First-principles data

reduced-density amorphous InGaZnO4 (ρ = 5.24 g cm⁻³), O atom (neighbours Zn at 1.87 Å (which has 3 O), Zn at 1.98 Å (4 O), Zn at 2.08 Å (4 O), In at 2.20 Å (3 O); 2.55 Å from the defect) at an O vacancy (charge 0; the missing O was bonded to 3 In and 1 Zn; nearest metals In at 1.5 Å, In at 2.0 Å, Zn at 2.8 Å, In at 2.8 Å and In at 3.3 Å), 1 eV broadening, energies calibrated against the measured ZnO peak by LAK with a full core hole on r2SCAN geometries (remark: such values missed their lab check; a learned potential made the glass) -> rising-edge energy at 0.25 Mb in the O K-edge absorption spectrum 531.72 eV, center of mass of the O K-edge XAS spectrum between 528 and 548 eV 538.25 eV, O K-edge XAS peak position (1st of 4 peaks) 533.8 eV, O K-edge XAS peak position (peak 2 of 4) 535.3 eV, O K-edge photoabsorption peak location (no. 3 of 4) 540.9 eV, position of the 4th of 4 absorption peaks at the O K edge 543.3 eV